Simulation summary

compound	space group	theory	volume [A^3/atom]
monoclinic In5NAsP2Sb	#6	PBEsol	25
orthorhombic HfZr2Fe6Al3	#71	PBEsol	13